{"formula": "polar orthorhombic (Pca21) ZrO2 with Gd on 3.12% of the cation sites, Sc on 3.12% of the cation sites and compensating vacancies on 1.56% of the O sites", "case": "stress-free, one quasi-random Zr30GdScO63 cell, lowest unconstrained path found for polarization reversal in 32 formula units", "xc": "r²SCAN+rVV10", "remark": "not checked against measurements", "switching barrier [meV per formula unit]": 27.6}
{"formula": "polar orthorhombic (Pca21) Hf0.5Zr0.5O2 with Sn on 6.25% of the cation sites", "case": "stress-free, one quasi-random Hf15Zr15Sn2O64 cell, uniform polarization reversal with the polar and spacer layers swapping roles", "xc": "r2SCAN meta-GGA", "remark": "not checked against measurements; another path to the same state is lower", "switching barrier [meV per formula unit]": 47.5}
{"formula": "vacancy-compensated Mg-doped Pca2₁ ZrO₂, Mg on 3.12% of cation sites and vacancies on 1.56% of O sites", "case": "biaxially strained (-3%) (001) film, single Zr₃₁MgO₆₃ SQS, coherent polarization reversal through the tetragonal structure", "xc": "DFT (PBEsol)", "remark": "not checked against measurements", "switching barrier [meV per formula unit]": 32.4, "energy of the reversed state relative to the start, with the dopants left in place [meV per formula unit]": 10.5, "spontaneous polarization (half the charge switched along c) [μC/cm²]": 59.1}
{"formula": "w-GaN:Lu with Lu at 16.7% of cation sites", "case": "(0001) thin film, -2% epitaxial strain, one Ga₄₀Lu₈N₄₈ SQS supercell, lowest unconstrained path found for ferroelectric switching of 48 f.u.", "xc": "r²SCAN+rVV10", "remark": "not checked against measurements", "switching barrier [meV per formula unit]": 107.1}
{"formula": "polar orthorhombic (space group No. 29, Pca2_1) Hf₀.₅Zr₀.₅O₂ containing W on 12.5% of cation sites and compensating cation-site vacancies on 6.25% of cation sites", "case": "stress-free, one Zr₁₄Hf₁₂W₄O₆₄ SQS, homogeneous ferroelectric reversal, oxygen shifting across the cation planes via the Pbcm phase", "xc": "r²SCAN+rVV10", "remark": "not checked against measurements; the polar phase is strongly distorted; the band's highest image may be no saddle", "switching barrier [meV per formula unit]": 184.5}
{"formula": "w-Al₀.₇₅Sc₀.₂₅N:La with La at 2.08% of cation sites", "case": "stress-free, single Al₃₅Sc₁₂LaN₄₈ special quasirandom structure, lowest-barrier path found without constraints for polarization reversal in 48 formula units", "xc": "HSE06 on r²SCAN+rVV10 geometries", "remark": "not checked against measurements", "switching barrier [meV per formula unit]": 77.6}
{"formula": "vacancy-compensated Sr-doped Pca2₁ ZrO₂, Sr on 3.12% of cation sites and vacancies on 1.56% of O sites", "case": "(001) film, 0% biaxial strain, Zr₃₁SrO₆₃ SQS cell, homogeneous polarization switching with polar and spacer layers interchanged", "xc": "DFT (PBEsol)", "remark": "not checked against measurements", "switching barrier [meV per formula unit]": 44.9, "energy of the reversed state relative to the start, with the dopants left in place [meV per formula unit]": 20.5, "spontaneous polarization (half the charge switched along c) [μC/cm²]": 49.5}
{"formula": "w-AlN:Y with Y at 8.33% of cation sites", "case": "0 GPa, one Al₄₄Y₄N₄₈ quasirandom supercell, spatially uniform +P to −P switching through P6_3/mmc", "xc": "DFT-LDA", "remark": "not checked against measurements", "switching barrier [meV per formula unit]": 178.2, "energy of the reversed state relative to the start, with the dopants left in place [meV per formula unit]": 0.5}